As₂GaN₃ (space group P3m1) by HISS (remark: doubtful: it relaxed to a cell whose proportions differ from the given one's by over 8%) => computed minimum direct band gap 1.845 eV
Ge₂Ru₃Sc₃Si (space group P-62m) by DFT-HSE06 (remark: doubtful: it includes the strain energy of another functional's geometry) => E_f -1.08 eV atom⁻¹
Pb₃S₄Sr (space group R-3m), +1% uniaxial strain along [1-100], other dimensions held by DFT-r2SCAN => wavenumber of the lowest-lying optical phonon at the Brillouin zone centre (negative if imaginary) 30.38 cm^-1
LiNaS₄Ta₂ (space group P-3m1) by PET-OMAD-S (machine-learned potential) => elastic tensor component C44 44.39 GPa, Poisson's ratio (Voigt–Reuss–Hill average) 0.237, longitudinal sound speed in the polycrystalline material 4.772 km/s, polycrystalline shear wave velocity 2.800 km/s, Debye temperature from elastic wave velocities 364.3 K